Simulation summary

crystal & system & method & remark & core-level Ga 2p binding-energy shift (relative to its element's mean in the defect-free film) [eV] \\
\hline
amorphous InGaZnO4 (cooled at 270 K/ps) & Ga atom (with a share of the trapped electrons; neighbours O at 1.82, 1.90 and 1.93 Å; nearest metal In at 2.72 Å; 1.63 Å from the defect) at an O vacancy (charge 0; the missing O was bonded to 2 In and 1 Ga; nearest metals Ga at 1.6 Å, In at 1.7 Å, In at 2.5 Å, In at 3.5 Å and In at 3.5 Å) & r2SCAN ΔSCF & not checked against measurements; a learned potential made the glass & -0.43 \\